Simulation summary

PBEsol on HSE06 geometries gives a Cl interstitial defect in Si (charge 0, spin 1/2, about C2 symmetry, nucleus: Si with 4 Si at 2.33 to 2.36 Å, 5.51 Å from the atom with the most spin, mean of 4 alike) (remark: the cell is far too small for this state; sensitive to the k-mesh; the isotropic part lacks core polarization) an isotropic ²⁹Si hyperfine coupling a of -13.5 MHz and an axial ²⁹Si hyperfine coupling b (A∥ = a + 2b) of -0.41 MHz.
DD-PBE0 on HSE06 geometries predicts that Be on the C site in 4H-SiC (4H polytype, charge +3, spin 1/2, on the quasi-cubic site of C, about C1 symmetry, nucleus: Si with 4 C at 1.87 to 1.89 Å, 3.07 Å from the atom with the most spin) (remark: the isotropic part lacks core polarization) has an isotropic ²⁹Si hyperfine coupling a of -33.9 MHz and an axial ²⁹Si hyperfine coupling b (A∥ = a + 2b) of -0.86 MHz.
HSE06 predicts that Tc on the Si site in beta-Si3N4 (charge +2, spin 1/2, about Cs symmetry, nucleus: Si with 4 N at 1.71 to 1.78 Å, 3.05 Å from the atom with the most spin) (remark: the isotropic part lacks core polarization) has an isotropic ²⁹Si hyperfine coupling a of -26.8 MHz and an axial ²⁹Si hyperfine coupling b (A∥ = a + 2b) of -2.54 MHz.
DD-PBE0 on HSE06 geometries predicts that Ga on the Si site paired with Ga on the Si site in alpha-quartz SiO2 (P3221) (charge -1, spin 1/2, about C1 symmetry, nucleus: Si with 4 O at 1.58 to 1.63 Å, 3.62 Å from the atom with the most spin) (remark: the isotropic part lacks core polarization) has an isotropic ²⁹Si hyperfine coupling a of 0.87 MHz and an axial ²⁹Si hyperfine coupling b (A∥ = a + 2b) of -0.31 MHz.